(11-20) AgLaSeTe surface (R-3m, rhombohedral), film thickness 11.8 Å by PBEsol -> ionization energy 4.54 eV